DFT results

formula; symmetry; case; method; calculated energy band gap [eV]
SrNb₂C₂; P2/m; +1% biaxial strain in the (010) plane; BLYP; 0.0